DFT results

## bcc niobium
r2SCAN results
electronic DOS in a window of about ±0.2 eV centered on the Fermi energy: 1.462 states/eV per atom
⟨vF⟩: 5.814 10⁵ m/s

## AlCoRu (Cmcm, no. 63), (001) facet, 4.2-Å-thick slab
PBEsol results
electronic DOS in a window of about ±0.2 eV centered on the Fermi energy: 1.350 states/eV per atom
spin polarisation near the Fermi level: -24.73 %
largest on-site spin moment: 1.592 Bohr magnetons

## CuPt-type GaAs0.5Sb0.5
r2SCAN+D3(BJ) results
remark: doubtful
electronic DOS in a window of about ±0.2 eV centered on the Fermi energy: 0.009 states/eV per atom

## ruthenium dioxide (P42/mnm, no. 136), (100) facet, 4.5-Å-thick slab
PBEsol results
electronic DOS in a window of about ±0.2 eV centered on the Fermi energy: 0.937 states/eV per atom

## SnNiSb2 (R3m, no. 160)
PBEsol results
electronic DOS in a window of about ±0.2 eV centered on the Fermi energy: 0.627 states/eV per atom
⟨vF⟩: 5.657 10⁵ m/s

## Ge3Si2C3 (P3m1, no. 156)
PBEsol results
electronic DOS in a window of about ±0.2 eV centered on the Fermi energy: 0.203 states/eV per atom

## NiCuAl, (110) film, about 12 Å thick, with Sn for the outermost Al
PBEsol results
electronic DOS in a window of about ±0.2 eV centered on the Fermi energy: 0.491 states/eV per atom

## rhodium ditelluride (Pa-3, no. 205), (001) facet, 12.9-Å-thick slab
PBEsol results
electronic DOS in a window of about ±0.2 eV centered on the Fermi energy: 0.487 states/eV per atom